Calculations on Ru2ZrSi (Fm-3m) with r2SCAN yield a B<sub>0</sub> of 236 GPa.
With r2SCAN+rVV10, we obtain for rhombohedral PdSc<sub>7</sub>Br<sub>12</sub> (R-3, no. 148) a net magnetization of 0.022 T.
With r2SCAN, we obtain for tetragonal Y<sub>3</sub>RuAg<sub>2</sub> (P4/mmm, no. 123) a spectral extent of optical hyperbolicity of 0.00 eV and a mean interband ε″ (800–2500 nm) of 26.
Calculations on orthorhombic MnZn<sub>5</sub> (Amm2, no. 38) with r2SCAN yield a Mn 3d contribution to N(E<sub>F</sub>) in states per eV per Mn atom of 0.89 and a Zn 3d contribution to N(E<sub>F</sub>) in states per eV per Zn atom of 0.010.
Calculations on tetragonal Mg<sub>3</sub>Au<sub>2</sub>Bi (P4/mmm, no. 123) with r2SCAN yield an elastic modulus c<sub>11</sub> of 99.6 GPa, an elastic modulus c<sub>12</sub> of 61.8 GPa, an elastic modulus c<sub>13</sub> of 48.4 GPa, an elastic modulus c<sub>33</sub> of 87.9 GPa, an elastic modulus c<sub>44</sub> of 3.9 GPa and an elastic modulus c<sub>66</sub> of 32.6 GPa.
Calculations on hexagonal Sc<sub>3</sub>Rh<sub>2</sub>Ga<sub>3</sub>Ge (P-62m, no. 189) with r2SCAN yield a mean interband ε″ (800–2500 nm) of 32.
With r2SCAN, we obtain for tetragonal MoNiAu<sub>2</sub> (P4mm, no. 99) a DOS at the Fermi level of 0.69 per eV per atom.
With r2SCAN, we obtain for Au4In3Sb (Pmm2) a ρλ along the worst axis of 18.0 ×10⁻¹⁶ Ω m².
With r2SCAN, we obtain for Ra2LaCu2TaO8 (P4/mmm) a d<sub>NN</sub>(Ta–O) of 1.97 Å, a d<sub>NN</sub>(Cu–O) of 2.00 Å, a d<sub>NN</sub>(La–O) of 2.53 Å and a d<sub>NN</sub>(Ra–O) of 2.86 Å.
With r2SCAN, we obtain for tetragonal Fe<sub>3</sub>Ir<sub>4</sub> (I4/mmm, no. 139) (remark: metallic, and in good metals electrons carry most of the heat) a PBEsol Wiedemann-Franz electronic thermal conductivity κ<sub>el</sub> at room temperature of 28 W/mK, a B/G of 2.24, a compressional wave velocity of 4.95 km/s, a shear sound velocity of 2.62 km/s, an average sound velocity of 2.93 km/s, a Debye temperature T<sub>D</sub> of 367 K and a κ<sub>min</sub> of 1.0 W/mK.
Calculations on Hf4InC2S (P-6m2) with r2SCAN yield a ρλ along the worst axis of 75.4 ×10⁻¹⁶ Ω m².
Calculations on monoclinic Hf<sub>2</sub>Ti<sub>3</sub>Fe<sub>2</sub> (C2/m, no. 12) with r2SCAN yield a ρλ along the worst axis of 33.4 ×10⁻¹⁶ Ω m².
Calculations on rhombohedral La<sub>3</sub>PuO<sub>6</sub> (R-3, no. 148) with r2SCAN+U yield a d<sub>NN</sub>(Pu–O) of 2.35 Å and a d<sub>NN</sub>(La–O) of 2.38 Å.
Calculations on monoclinic TaVO<sub>4</sub> (P2<sub>1</sub>/c, no. 14) with r2SCAN+U yield a m<sub>e</sub>* along c of 1.1 m₀ and an electron m* (∥ b) of 3.4 m₀.
With r2SCAN, we obtain for tetragonal LaMn<sub>2</sub>C<sub>2</sub> (I4/mmm, no. 139) a spectral reflectance R(λ) at 450 nm of 36 %, a spectral reflectance R(λ) at 550 nm of 46 %, a spectral reflectance R(λ) at 633 nm of 54 % and a spectral reflectance R(λ) at 650 nm of 54 %.
Calculations on tetragonal NbIrAl<sub>2</sub> (P4/mmm, no. 123) with r2SCAN yield an avg. Bader charge (Nb) of 0.01 e, an avg. Bader charge (Ir) of -2.80 e and an avg. Bader charge (Al) of 1.40 e.
With r2SCAN, we obtain for monoclinic disodium tellurate (Na<sub>2</sub>TeO<sub>4</sub>) (P2<sub>1</sub>/c, no. 14) an energy above the ground-state hull of 0.0 meV/atom, an E<sub>coh</sub> of 3.81 eV per atom, a density of 4.28 g/cc and a formation energy per atom including spin-orbit coupling of -1.545 eV per atom. When Na2TeO4 (orthorhombic, Pbcn) is measured, the density is 4.28 g/cm³ (measured density). When Na2TeO4 (phase not stated) is measured, the formation enthalpy is -1270.7 kJ/mol (298 K).
Calculations on Mg2Pd13 (P-1) with r2SCAN yield an average Bader volume of Mg of 5.4 Å³ and an average Bader volume of Pd of 16.6 Å³.
Calculations on rhombohedral Hf<sub>2</sub>PS<sub>2</sub> (R-3m, no. 166) with r2SCAN+rVV10 yield an ε<sub>2</sub>^inter(3 eV) of 5.6 and an ε<sub>2</sub>^inter(5 eV) of 9.2.
Calculations on orthorhombic AgNiAuO<sub>4</sub> (Imma, no. 74) with r2SCAN+U yield a μ_Ni of 1.62 μ_B and a μ_Au of -0.05 μ_B.
Calculations on Fe2Pt5Al (Pbam) with r2SCAN yield a maximum integrated spin magnetization within an atomic sphere of 3.46 μ_B and a total energy of the lowest non-AM ordering minus that of the lowest AM ordering of -36 meV per magnetic atom.
Calculations on orthorhombic La<sub>3</sub>RhSn<sub>2</sub> (Pnma, no. 62) with r2SCAN yield a zz component of the Rh electric-field-gradient tensor in its principal axis system of 20.7 ×10²¹ V/m² and a Rh quadrupolar asymmetry parameter η<sub>Q</sub> of 0.29.
With r2SCAN, we obtain for monoclinic Sc<sub>6</sub>RhZn<sub>3</sub> (P2<sub>1</sub>/m, no. 11) a DOS at the Fermi level of 0.62 per eV per atom.
With r2SCAN shifted to the HSE06 gap, we obtain for rhombohedral LuB<sub>6</sub>O<sub>9</sub>(OH)<sub>3</sub> (R3c, no. 161) an index of refraction at 589 nm for light polarized perpendicular to the c-axis of 1.60 and a refractive index at 589 nm for light polarized along c of 1.63.